According to r²SCAN+rVV10, the reaction Si-O + CH3OH → Si-OCH3 + H-O of one molecule with one Si-O bond in bridged organosilica glass (SiCOH) with 25% CH2 and 75% O bridges (simulated as Si32C16O48H32) (single representative site, Si-O length 1.62 Å, attacked Si coordination 3 O + 1 C, leaving O coordination 2 Si, Si-O-Si angle 143 deg, intact molecule beside the bond) (remark: the glass is a bond-switching model) has a Bader charge on Si at the site of attack of 3.16 e, an AIM charge on the departing oxygen atom of -1.64 e, a Bader charge on the O atom of the molecule of -1.18 e and an AIM charge on the hydrogen atom being transferred of 0.63 e.
At the r²SCAN+rVV10 level, the reaction Si-O + CH3OH → Si-OCH3 + H-O of one molecule with one Si-O bond in Si27C18O45H54 model of porous organosilicate glass (SiCOH) with two methyls for every three silicon atoms (single representative site, Si-O length 1.62 Å, attacked Si coordination 3 O + 1 C, leaving O coordination 2 Si, Si-O-Si angle 139 deg, intact molecule beside the bond) (remark: the glass is a bond-switching model) shows a Bader charge on Si at the site of attack of 3.15 e, an AIM charge on the departing oxygen atom of -1.64 e, a Bader charge on the O atom of the molecule of -1.17 e and an AIM charge on the hydrogen atom being transferred of 0.62 e.
At the r²SCAN+rVV10 level, the reaction Si-CH3 + CH3OH → Si-OCH3 + CH4 of one molecule with one Si-CH3 bond in amorphous hydrogenated silicon carbide (a-SiC:H) containing 42 at.% hydrogen (Si40C44H60 model) (at one 1.85 Å bond picked for a low transition state, with the attacked Si bonded to 4 C, and the leaving C to 3 H and 1 Si at angles of 105°, 111° and 116° to the bond, with the molecule beside it, before it reacts) (remark: the glass is a bond-switching model) shows a Bader charge on Si at the site of attack of 2.77 e, an AIM charge on the departing carbon atom of -0.78 e, a Bader charge on the O atom of the molecule of -1.20 e and an AIM charge on the hydrogen atom being transferred of 0.61 e.
At the r²SCAN+rVV10 level, the reaction Si-O + H2S → Si-SH + H-O of one molecule with one Si-O bond in H-free amorphous silicon oxycarbide with 9 at.% C (Si42C10O64 model) (product of attack on a representative 1.63 Å Si–O bond, attacked Si initially coordinated by 4 O, leaving O by 2 Si at 134° to that bond) (remark: the glass is a bond-switching model) shows a Bader charge on Si at the site of attack of 3.13 e, an AIM charge on the departing oxygen atom of -1.51 e, a Bader charge on the S atom of the molecule of -0.66 e and an AIM charge on the hydrogen atom being transferred of 0.68 e.
According to r²SCAN+rVV10, the reaction Si-N + HBr → Si-Br + H-N of one molecule with one Si-N bond in silicon-rich hydrogenated amorphous silicon nitride (SiN:H) with 13% H (modelled as Si52N56H16) (at one 1.75 Å bond picked as typical, with the attacked Si bonded to 1 H and 3 N, and the leaving N to 3 Si at angles of 108° and 133° to the bond, before the molecule comes) (remark: the glass is a bond-switching model) has a Bader charge on Si at the site of attack of 2.99 e and an AIM charge on the departing nitrogen atom of -2.30 e.
At the r²SCAN+rVV10 level, the reaction Si-O + CH3OH → Si-OCH3 + H-O of one molecule with one Si-O bond in borophosphosilicate glass with three B and two P to 14 Si (modelled as Si28B6P4O75) (at one 1.64 Å bond picked for a low product, with the attacked Si bonded to 4 O, and the leaving O to 1 P and 1 Si at an angle of 137° to the bond, before the molecule comes) (remark: the glass is a bond-switching model) shows a Bader charge on Si at the site of attack of 3.26 e and an AIM charge on the departing oxygen atom of -1.60 e.
At the r²SCAN+rVV10 level, the reaction Si-N + CH3OH → Si-OCH3 + H-N of one molecule with one Si-N bond in amorphous SiBCN network in which 8% of the atoms are hydrogen (simulation cell Si28B24N54C8H10) (one typical site with d(Si–N) = 1.79 Å, CN(attacked Si) = 4 N, CN(leaving N) = 3 Si, ∠Si–N–Si = 114° and 132° to this bond, no molecule present yet) (remark: the glass is a bond-switching model) shows a Bader charge on Si at the site of attack of 3.10 e and an AIM charge on the departing nitrogen atom of -2.32 e.
At the r²SCAN+rVV10 level, the reaction Si-N + H2S → Si-SH + H-N of one molecule with one Si-N bond in amorphous SiOCN network in which 11% of the atoms are hydrogen (simulation cell Si40O40N18C10H14) (at one 1.74 Å bond picked for a low transition state, with the attacked Si bonded to 1 O, 1 N and 2 C, and the leaving N to 1 H and 2 Si at angles of 113° and 121° to the bond, in the product) (remark: the glass is a bond-switching model; the attacked bond doesn't fully break) shows a Bader charge on Si at the site of attack of 2.87 e, an AIM charge on the departing nitrogen atom of -1.72 e, a Bader charge on the S atom of the molecule of -0.59 e and an AIM charge on the hydrogen atom being transferred of 0.48 e.